Simulation summary

In the lab, HgTe (F-43m) shows a longitudinal speed of sound of 2.76 km/s (298 K) and a Debye temperature of 138 K.
Task: estimate the PET-OMAD-S (machine-learned potential) result for HgTe in F-43m, cubic.
Answer: speed of sound (longitudinal, polycrystalline) 2.495 km s⁻¹, polycrystalline transverse sound velocity 1.052 km s⁻¹ and Debye characteristic temperature from elastic data 108.6 K